Simulation summary

formula; symmetry; case; theory; remark; result
Cu2SnSiP4; I-4; -; hybrid DFT (HSE06); -; mean atomic volume 19 Å3/atom
C16H28CuN2O2; C2/c; -2.25% biaxial strain in the (100) plane; HSE06+D3; doubtful; directionally averaged hole effective mass (harmonic mean) 6.024 m₀
RbTiBr3; P63/mmc; -0.8% biaxial strain in the (11-20) plane; hybrid DFT (HSE06); doubtful: the k-mesh, or the interpolation on it, may be too coarse; net spin moment 0.2 μB/atom
La2Fe2SiGe3; P-1; -; r2SCAN+rVV10; doubtful: it includes the strain energy of another functional's geometry; configurational energy (Pm ordering taken as zero) 67.66 meV/atom